Simulation summary

Ru3CuAl4 [Pmmm] by DFT (r2SCAN) -> unit cell dimension a 3.058 Å, b-axis lattice constant 4.130 Å, cell length c 8.333 Å
FeNi2S4 [I41/amd, No. 141], Mn dopant on a Ni site, sublattice concentration 1/8 by DFT-PBEsol -> unit cell dimension a 6.545 Å, cell length c 9.256 Å, average distance from the impurity site to the 6 nearest atoms 2.275 Å, per-atom volume change ΔV/V0 0.588 %